Simulation summary

The (110) surface of Co4Pt (I4/m) (4.0 Å film) was studied in DFT-HSE06, where its calculated band gap equals 0.00 eV. Within r2SCAN+D3(BJ), LuCl₂Br (C2/m) is found to have a calculated band gap of 4.80 eV. The (001) face of CsPO₂H₂ (Pnma) (11.9-Å-thick slab) was studied in DFT-r2SCAN (remark: doubtful), where its calculated band gap equals 5.47 eV. The (110) face of RuNi₂Ga₃ (P4/mmm) (8.5-Å-thick slab) was studied in DFT-HSE06, where its calculated band gap equals 0.00 eV. A (001) surface slab of Zr₃Se₄ (approx. thickness 12 Å, Te instead of the outermost Se) was studied in DFT-HSE06, where its calculated band gap equals 0.00 eV. The (10-10) surface of RbK4CuSb2 (R-3m) (8.5 Å film) was studied in DFT-PBEsol, where its calculated band gap equals 0.00 eV. The (100) face of ScMnRuSi₂ (I-4m2) (7.7-Å-thick slab) was studied in HSEsol, where its calculated band gap equals 0.00 eV. The (100) surface of SnGe4C (I-4m2) (7.6 Å film, hydrogen-capped) was studied in r2SCAN+SOC, where its calculated band gap equals 0.00 eV. Within HSE12s, Hf2Mo2C3 (C2/m) is found to have a calculated band gap of 0.00 eV. The (100) face of Ru₂CuO₆ (P4₂/mnm) (9.0-Å-thick slab) was studied in DFT-PBEsol, where its calculated band gap equals 0.00 eV. Mg₄Pd₃Au (R-3m) was studied in DFT-PBEsol, where its calculated band gap equals 0.00 eV. Within DFT-HSE06, the (001) surface of Ir2Co (I4/mmm) (10.9 Å film) is found to have a calculated band gap of 0.00 eV. Within DFT-HSE06, the (110) face of Hf₄PdCu (P4/mmm) (9.0-Å-thick slab) is found to have a calculated band gap of 0.00 eV. Within DFT-PBEsol, LaOCl (lanthanum oxychloride) (P4/nmm) is found to have a calculated band gap of 3.96 eV. The (010) face of AuSn₃Sb (P2₁/c) (4.5-Å-thick slab) was studied in rev-vdW-DF2, where its calculated band gap equals 0.00 eV. Within optB88-vdW, HfTiTe₄ (P2/m) is found to have a calculated band gap of 0.00 eV. Within GAM, Sc₂ZrAlC (P4/mmm) is found to have a calculated band gap of 0.00 eV. A sheet of Sb2S2Te (R3m) (2 layers) was studied in HISS, where its calculated band gap equals 0.62 eV. A sheet of Li2RuBr6 (P-31m) (2 layers) was studied in HSE06+D3(BJ) (remark: doubtful), where its calculated band gap equals 1.36 eV. Sr₂Sb₂O₇ (strontium pyroantimonate) (Cmc2₁) was studied in DFT-HSE06, where its calculated band gap equals 0.74 eV. Experiment gives Sr2Sb2O7 (weberite, Imma) a band gap of 4.0 eV. The (100) face of D022 MoNi₃ (5.3-Å-thick slab) was studied in DFT-HSE06, where its calculated band gap equals 0.00 eV. Within DFT-HSE06, the (100) surface of Cd5STe4 (I-4m2) (9.0 Å film) is found to have a calculated band gap of 2.02 eV. Within r2SCAN+SOC, Ta₂MoGe₂Si₄ (C2) is found to have a calculated band gap of 0.00 eV. The (11-20) surface of HfZrN2 (P63/mmc) (6.3 Å film) was studied in DFT-PBEsol, where its calculated band gap equals 0.00 eV.